| Crystal | Space group | System | Functional | Remark | Result |
|---|---|---|---|---|---|
| the gas-phase dissociative ionization e⁻ + SnH2(NH2) → SnH(NH2)⁺ + H + 2 e⁻ | - | - | r2SCAN-D4//ωB97X-D3(BJ) | not checked against measurements | thermodynamic energy threshold E_thr at 0 K 9.99 eV |
| SrNi2P4 | Fddd | r2SCAN structure, axes a < b < c | r2SCAN + SOC + Boltzmann transport with a constant mean free path | the same calculation in r2SCAN missed its lab check | ordinary low-field Hall coefficient RH for B ∥ a at 295 K (negative for electrons) 0.711 ×10⁻¹⁰ m³/C; ordinary Hall coefficient R0 at 295 K in a weak field parallel to b (negative for electron-like carriers) -4.15 ×10⁻¹⁰ m³/C; ordinary Hall coefficient R0 in the low-field limit (T = 295 K, H ∥ c, negative for electrons) 0.487 ×10⁻¹⁰ m³/C; orientation-averaged normal Hall coefficient at 295 K (low field, negative for n-type conduction) -0.985 ×10⁻¹⁰ m³/C |
| Mg-doped tetragonal (P42/nmc) HfO2 with Mg on 9.38% of cation sites and compensating vacancies on 4.69% of O sites | - | unstressed, disorder represented by a single Hf29Mg3O61 quasirandom cell | r2SCAN+rVV10 | not checked against measurements; the tetragonal cell is distorted, and is tetragonal only on average; nearer to cubic than to tetragonal | min(apc, bpc, cpc) 5.064 Å; intermediate axis length of the pseudocubic unit cell 5.069 Å; length of the longest pseudocubic cell edge 5.084 Å |
| vacuum-separated HfO2 (001) slab containing 6 cation planes and constructed from the non-centrosymmetric orthorhombic structure (space group Pca2_1) | - | P along c, adsorption of 1 OH⁻ on the P+ surface and 1 H⁺ on the P− surface per 26 Å² | r2SCAN+rVV10 | not checked against measurements | mean d(M–O_2c) at the P⁺ surface 1.99 Å; average Bader charge on O atoms bonded to 2 cations at the positively polarized surface -1.28 e; mean d(M–O_4c) at the P⁺ surface 2.20 Å; average Bader charge on O atoms bonded to 4 cations at the positively polarized surface -1.36 e; ⟨d(M–OH)⟩ for μ_2-OH on the P+ face 2.23 Å; average Bader charge of OH coordinated to 2 cations on the positively polarized surface -0.70 e |
| absorbed moisture (a single H2O, molecular or as two -OH groups) in amorphous indium-gallium-zinc oxide with a metal atom ratio of 1:1:4 | - | at a site beside a void where it rests at charge 0 as two hydroxyls, with O bonded to In at 2.12 Å, In at 2.23 Å, and O bonded to Zn at 1.97 Å, In at 2.20 Å, Zn at 2.43 Å, Fermi level at the conduction band minimum, against water vapour | HSE06 (relaxed in HSE06) | a learned potential made the glass; not checked against measurements, and a related check on crystals missed; without dispersion; one site in one model; includes a lasting rearrangement of the glass | E^f (q = 0) -1.20 eV |
| gas-phase oxidative addition of SiH2Cl2 to RhCl(CO) to form Rh(SiH2Cl)Cl2(CO) | - | - | transition-state theory with Eckart tunneling on ωB97M-V//ωB97X-D3(BJ) | this method missed its lab check on rates; a lower saddle may exist; needs a change of spin, so may be far slower; overstated, as the saddle lies below the reactants; may be far slower at low pressure | decadic logarithm of the fraction of reactive collisions for the singlet pathway in the infinite-pressure limit at 100 °C -2.1; decadic logarithm of the fraction of reactive collisions for the singlet pathway in the infinite-pressure limit at 200 °C -2.8; decadic logarithm of the fraction of reactive collisions for the singlet pathway in the infinite-pressure limit at 300 °C -3.2; decadic logarithm of the fraction of reactive collisions for the singlet pathway in the infinite-pressure limit at 400 °C -3.5 |
| R3m-phase InGaZnO4 doped on the Zn site at W/(W + Zn) = 11.1 at.% (1.4×10²¹ W atoms/cm³) | - | ordered uncharged dopants of point symmetry m, crystal with separate gallium and zinc layers, r2SCAN-optimized lattice of the undoped material, spin-orbit effects ignored | r2SCAN | the same calculation in HSE06 missed its lab check | calculated host band gap change from the same number of free electrons alone (jellium countercharge, no dopant atoms) 0.009 eV; absorption-edge blueshift for the pristine host with as many added electrons and a uniform compensating background 1.902 eV; electron optical mass in the jellium-doped pure host at equal carrier density 0.632 m_0; intraband plasma frequency of the pure host at equal electron doping with a homogeneous neutralizing background 2.44 eV |
| Al(CH₃)₃(a) + RhCl₃(a) → Al(CH₃)₃Cl(a) + RhCl₂(a) on a Rh(111) surface | - | - | rev-vdW-DF2 | this method missed its lab check; close to its periodic image, so may depend on the cell's size; only an estimate, as no saddle converged; further bonds break past the saddle; the top lies below the separated reactants or products | transition-state energy relative to the separately adsorbed reactants 0.58 eV |